DFT results

Formula & Space group & Method & Remark & Bulk modulus K [GPa] \\
\hline
LaCu4Sn2 & I4/mcm, tetragonal & PBEsol & - & 104 \\
TiCu3 & Pm-3m, cubic & r²SCAN & - & 139 \\
MgSn3O4 & P4mm, tetragonal & MACE-MPA-0+D3(BJ) (machine-learned potential) & doubtful: the cell is unstable against strain in DFT & 48 \\
Cd3Zn2S3Te2 & I-4m2 & PET-OMAD-S (machine-learned potential) & - & 55 \\